Calculated properties

| formula | symmetry | theory | main peak position of the TDDFT energy-loss function [eV] |
|---|---|---|---|
| EuWB4 (europium tungsten boride) | Cmmm | time-dependent LDA | 21.4 |